Calculated properties

compound, theory, remark, valence band lineup (film measured from the substrate) [eV], conduction band lineup (film measured from the substrate) [eV]
cubic KCl(100)/SiO₂(001) (I4̄2d) heterojunction, r2SCAN+rVV10 with HSE06 band edges, -, 2.64, 1.41
Fd-3m La2Zr2O7(110) on Cmcm La3TaO7(001), r2SCAN+rVV10 with HSE06 band edges, -, -0.67, -0.05
tetragonal ZnSiAs₂(110)/cubic SiGe(110) heterojunction, r2SCAN+rVV10, not checked against measurements, -0.46, 0.18
trigonal CaMg₂Bi₂(101̄1)/orthorhombic FeSe₂(010) heterojunction, r2SCAN+rVV10 with HSE06 band edges, -, 0.99, -0.06
hexagonal MoS₂(0001)/hexagonal AlN(0001)A heterojunction, r2SCAN+rVV10 with HSE06 band edges, -, 2.96, -1.24
cubic BP(111)B/rhombohedral KLaO₂(0001) heterojunction, r2SCAN+rVV10 with HSE06 band edges, -, -0.88, -4.07
R-3m Bi2Te3(0001) on Cmc21 Ge2ON2(110), r2SCAN+rVV10 with HSE06 band edges, -, 1.44, -2.93
rhombohedral Bi₂Te₃(0001)/cubic BeSe(110) heterojunction, r2SCAN+rVV10 with HSE06 band edges, -, 1.10, -2.15